Simulation summary

We ran DFT-PBE on rhombohedral ordered Mg0.125Zn0.875O (space group R3m) and found that its a-axis length is 3.272 angstrom, its lattice constant c is 64.01 angstrom, its D_calc is 5.118 g/cm^3, its mean nearest-neighbour distance is 2.001 angstrom, its distance from magnesium to the closest atom in its first coordination shell is 1.987 angstrom and its first-shell Mg bond distance (max.) is 1.991 angstrom.
We ran DFT-PBEsol on HfPtS2Te2 (space group Cm) and found that its D_calc is 8.132 g/cm^3, its mean nearest-neighbour distance is 2.505 angstrom, its a-axis length is 12.18 angstrom, its lattice parameter b is 7.661 angstrom, its lattice constant c is 7.461 angstrom and its conventional unit cell angle β is 125.6 degrees.